{"formula": "TiReSe4", "sg": "P-6m2", "xc": "DFT-r2SCAN", "remark": "doubtful: it includes the strain energy of another functional's geometry", "ΔH_f [eV atom⁻¹]": -0.66}
{"formula": "ceria (CeO2)", "sg": "Fm-3m", "xc": "DFT-PBEsol", "remark": "doubtful: it includes the strain energy of another functional's geometry", "energy difference ΔE relative to the anatase polymorph [meV/atom]": -204.4}